Calculated properties

With PBEsol+DMFT at 600 K with a fixed double counting, paramagnetic, we obtain for CFe2LuSi (space group Cmcm) (double counting: fixed, bands: pbesol, kelvin: 600) an Eg (DMFT, paramagnetic) of 0.0 eV, a DMFT mass enhancement of 1.81, a Sommerfeld parameter γ per f.u. in dynamical mean-field theory (DMFT) of 29.6 mJ/(mol K²), a largest long-lived local moment along one axis in paramagnetic DMFT of 0.60 Bohr magnetons and a largest unscreened (instantaneous) local moment along one axis within DMFT of 1.81 Bohr magnetons. Calculations on intermetallic ScTiCo2 (space group Fm-3m) (double counting: fixed, bands: r2scan, kelvin: 600) with r2SCAN+DMFT at 600 K with a fixed double counting, paramagnetic yield an Eg (DMFT, paramagnetic) of 0.0 eV and a largest long-lived local moment along one axis in paramagnetic DMFT of 0.30 Bohr magnetons. Calculations on Mn3ReN4 (manganese rhenium nitride) (space group P-43m) (double counting: following, kelvin: 600) with r2SCAN+DMFT at 600 K, paramagnetic yield an Eg (DMFT, paramagnetic) of 0.0 eV and a largest unscreened (instantaneous) local moment along one axis within DMFT of 4.27 Bohr magnetons. Calculations on MAX-phase Cr2GaN (double counting: fixed, bands: r2scan, kelvin: 600) with r2SCAN+DMFT at 600 K with a fixed double counting, paramagnetic yield an Eg (DMFT, paramagnetic) of 0.0 eV, a largest long-lived local moment along one axis in paramagnetic DMFT of 1.83 Bohr magnetons and a largest unscreened (instantaneous) local moment along one axis within DMFT of 2.60 Bohr magnetons. Calculations on intermetallic Nb3MoMn8Sn4 (space group Pm-3m) (double counting: fixed, bands: r2scan, kelvin: 600) with r2SCAN+DMFT at 600 K with a fixed double counting, paramagnetic yield an Eg (DMFT, paramagnetic) of 0.0 eV, a largest long-lived local moment along one axis in paramagnetic DMFT of 0.87 Bohr magnetons and a largest unscreened (instantaneous) local moment along one axis within DMFT of 2.20 Bohr magnetons. With PBEsol+DMFT at 600 K with a fixed double counting, paramagnetic, we obtain for YFe2AlC (yttrium iron aluminum carbide) (space group Cmcm) (double counting: fixed, bands: pbesol, kelvin: 600) an Eg (DMFT, paramagnetic) of 0.0 eV, a DMFT mass enhancement of 2.70, a Sommerfeld parameter γ per f.u. in dynamical mean-field theory (DMFT) of 67.3 mJ/(mol K²), a largest long-lived local moment along one axis in paramagnetic DMFT of 0.90 Bohr magnetons and a largest unscreened (instantaneous) local moment along one axis within DMFT of 1.93 Bohr magnetons. With PBEsol+DMFT at 600 K with a fixed double counting, paramagnetic, we obtain for Co3Ni3C (cobalt nickel carbide) (space group P-31m) an Eg (DMFT, paramagnetic) of 0.0 eV, a DMFT mass enhancement of 2.26, a Sommerfeld parameter γ per f.u. in dynamical mean-field theory (DMFT) of 59.5 mJ/(mol K²), a largest unscreened (instantaneous) local moment along one axis within DMFT of 1.66 Bohr magnetons and a largest long-lived local moment along one axis in paramagnetic DMFT of 0.87 Bohr magnetons. In the lab, CuV2S4 (spinel, Fd-3m) shows a band gap of 0 eV (a metal, no gap). Calculations on CuV2S4 (copper vanadium sulfide) (space group F-43m) (double counting: fixed, bands: r2scan, kelvin: 600) with r2SCAN+DMFT at 600 K with a fixed double counting, paramagnetic yield an Eg (DMFT, paramagnetic) of 0.0 eV, a largest long-lived local moment along one axis in paramagnetic DMFT of 1.04 Bohr magnetons and a largest unscreened (instantaneous) local moment along one axis within DMFT of 2.03 Bohr magnetons. With PBEsol+DMFT at 600 K with a fixed double counting, paramagnetic, we obtain for TiNb4Te2S6 (space group Cmce) an Eg (DMFT, paramagnetic) of 0.0 eV, a DMFT mass enhancement of 2.30, a Sommerfeld parameter γ per f.u. in dynamical mean-field theory (DMFT) of 28.4 mJ/(mol K²), a largest unscreened (instantaneous) local moment along one axis within DMFT of 1.70 Bohr magnetons and a largest long-lived local moment along one axis in paramagnetic DMFT of 0.80 Bohr magnetons. Calculations on intermetallic FeRu3 (space group P-6m2) with PBEsol+DMFT at 600 K with a fixed double counting, paramagnetic yield an Eg (DMFT, paramagnetic) of 0.0 eV, a DMFT mass enhancement of 1.66, a Sommerfeld parameter γ per f.u. in dynamical mean-field theory (DMFT) of 15.8 mJ/(mol K²), a largest unscreened (instantaneous) local moment along one axis within DMFT of 2.17 Bohr magnetons and a largest long-lived local moment along one axis in paramagnetic DMFT of 1.01 Bohr magnetons. With PBEsol+DMFT at 600 K with a fixed double counting, paramagnetic, we obtain for intermetallic CoNi3Pt2 (space group P4/mmm) (double counting: fixed, kelvin: 600) an Eg (DMFT, paramagnetic) of 0.0 eV, a DMFT mass enhancement of 2.80, a Sommerfeld parameter γ per f.u. in dynamical mean-field theory (DMFT) of 91.7 mJ/(mol K²), a largest long-lived local moment along one axis in paramagnetic DMFT of 1.50 Bohr magnetons and a largest unscreened (instantaneous) local moment along one axis within DMFT of 1.84 Bohr magnetons. With PBEsol+DMFT at 600 K with a fixed double counting, paramagnetic, we obtain for Ti4Mn6AlGe (titanium manganese aluminum germanide) (space group P-3m1) (double counting: fixed, bands: pbesol, kelvin: 600) an Eg (DMFT, paramagnetic) of 0.0 eV, a DMFT mass enhancement of 1.46, a Sommerfeld parameter γ per f.u. in dynamical mean-field theory (DMFT) of 33.8 mJ/(mol K²), a largest long-lived local moment along one axis in paramagnetic DMFT of 0.46 Bohr magnetons and a largest unscreened (instantaneous) local moment along one axis within DMFT of 2.03 Bohr magnetons. With r2SCAN+DMFT at 600 K with a fixed double counting, paramagnetic, we obtain for Ca2ZrCrC2N2 (space group P63/mmc) (double counting: fixed, bands: r2scan, kelvin: 600) an Eg (DMFT, paramagnetic) of 0.0 eV, a largest long-lived local moment along one axis in paramagnetic DMFT of 0.70 Bohr magnetons and a largest unscreened (instantaneous) local moment along one axis within DMFT of 1.99 Bohr magnetons. With r2SCAN+DMFT at 600 K with a fixed double counting, paramagnetic, we obtain for Ta4Nb2Fe7H3 (space group R32) (double counting: fixed, bands: r2scan, kelvin: 600) an Eg (DMFT, paramagnetic) of 0.0 eV and a largest long-lived local moment along one axis in paramagnetic DMFT of 0.89 Bohr magnetons. Calculations on LiCa2NiN2 (lithium calcium nickel nitride) (space group P42/mnm) (double counting: fixed, bands: pbesol, kelvin: 600) with PBEsol+DMFT at 600 K with a fixed double counting, paramagnetic yield an Eg (DMFT, paramagnetic) of 1.1 eV, a largest long-lived local moment along one axis in paramagnetic DMFT of 0.89 Bohr magnetons and a largest unscreened (instantaneous) local moment along one axis within DMFT of 1.11 Bohr magnetons. Calculations on VO (vanadium(II) oxide) (space group Pm-3m) (double counting: following, bands: r2scan, kelvin: 600) with r2SCAN+DMFT at 600 K, paramagnetic yield an Eg (DMFT, paramagnetic) of 0.0 eV and a DMFT mass enhancement of 1.50. With PBEsol+DMFT at 600 K with a fixed double counting, paramagnetic, we obtain for V2Ni3Si (vanadium nickel silicide) (space group P63/mmc) (double counting: fixed, bands: pbesol, kelvin: 600) an Eg (DMFT, paramagnetic) of 0.0 eV, a DMFT mass enhancement of 1.87, a Sommerfeld parameter γ per f.u. in dynamical mean-field theory (DMFT) of 51.9 mJ/(mol K²), a largest long-lived local moment along one axis in paramagnetic DMFT of 1.03 Bohr magnetons and a largest unscreened (instantaneous) local moment along one axis within DMFT of 2.14 Bohr magnetons. With r2SCAN+DMFT at 600 K with a fixed double counting, paramagnetic, we obtain for NaFe4As12 (sodium iron arsenide) (space group Im-3) (double counting: fixed, bands: r2scan, kelvin: 600) an Eg (DMFT, paramagnetic) of 0.0 eV, a largest long-lived local moment along one axis in paramagnetic DMFT of 0.64 Bohr magnetons and a largest unscreened (instantaneous) local moment along one axis within DMFT of 1.68 Bohr magnetons. With PBEsol+DMFT at 600 K with no U on the anions, paramagnetic, we obtain for MnB4O7 (space group Cmcm) (double counting: following, bands: pbesol, kelvin: 600) an Eg (DMFT, paramagnetic) of 5.5 eV, a largest long-lived local moment along one axis in paramagnetic DMFT of 4.83 Bohr magnetons and a largest unscreened (instantaneous) local moment along one axis within DMFT of 4.85 Bohr magnetons. Calculations on intermetallic Mn2NbAl (space group Fm-3m) (double counting: fixed, bands: r2scan, kelvin: 600) with r2SCAN+DMFT at 600 K with a fixed double counting, paramagnetic yield an Eg (DMFT, paramagnetic) of 0.0 eV, a largest long-lived local moment along one axis in paramagnetic DMFT of 1.21 Bohr magnetons and a largest unscreened (instantaneous) local moment along one axis within DMFT of 2.26 Bohr magnetons. Calculations on HfTiCr2Mn2 (space group Imm2) (double counting: fixed, bands: pbesol, kelvin: 600) with PBEsol+DMFT at 600 K with a fixed double counting, paramagnetic yield an Eg (DMFT, paramagnetic) of 0.0 eV, a DMFT mass enhancement of 1.60, a Sommerfeld parameter γ per f.u. in dynamical mean-field theory (DMFT) of 26.2 mJ/(mol K²), a largest long-lived local moment along one axis in paramagnetic DMFT of 0.71 Bohr magnetons and a largest unscreened (instantaneous) local moment along one axis within DMFT of 2.22 Bohr magnetons. With PBEsol+DMFT at 600 K with a fixed double counting, paramagnetic, we obtain for Ni9Sn (space group P4/m) (double counting: fixed, bands: pbesol, kelvin: 600) an Eg (DMFT, paramagnetic) of 0.0 eV, a DMFT mass enhancement of 1.90, a Sommerfeld parameter γ per f.u. in dynamical mean-field theory (DMFT) of 96.9 mJ/(mol K²), a largest long-lived local moment along one axis in paramagnetic DMFT of 0.29 Bohr magnetons and a largest unscreened (instantaneous) local moment along one axis within DMFT of 1.04 Bohr magnetons. With PBEsol+DMFT at 600 K, paramagnetic, we obtain for MnFeF5 (manganese iron fluoride) (space group C2/c) (double counting: following, kelvin: 600) an Eg (DMFT, paramagnetic) of 6.5 eV, a largest long-lived local moment along one axis in paramagnetic DMFT of 4.90 Bohr magnetons and a largest unscreened (instantaneous) local moment along one axis within DMFT of 4.91 Bohr magnetons. As measured, Ti2O3 (phase not stated) has a band gap of 0.2 eV (semiconducting phase below 390 K). Calculations on Ti2O3 (dititanium trioxide) (space group Ia-3) (double counting: following, bands: r2scan, kelvin: 600) with r2SCAN+DMFT at 600 K, paramagnetic yield an Eg (DMFT, paramagnetic) of 0.0 eV, a largest long-lived local moment along one axis in paramagnetic DMFT of 0.82 Bohr magnetons and a largest unscreened (instantaneous) local moment along one axis within DMFT of 1.33 Bohr magnetons.